DFT results

Br2Pb3Te2 (No. 166) by hybrid DFT (HSE06) => computed band-gap energy 1.74 eV